At the scalar-relativistic r²SCAN level, the isolated neutral Mo–Cs diatomic system (best candidate found for the electronic ground state) shows an E(HOMO) at a distance of 0.35 Å of -2.77 eV, an E(HOMO) at a distance of 0.4 Å of -3.60 eV, an E(HOMO) at a distance of 0.45 Å of -3.64 eV, an E(HOMO) at a distance of 0.5 Å of -3.78 eV, an E(HOMO) at a distance of 0.6 Å of -3.87 eV and an E(HOMO) at a distance of 0.7 Å of -3.34 eV.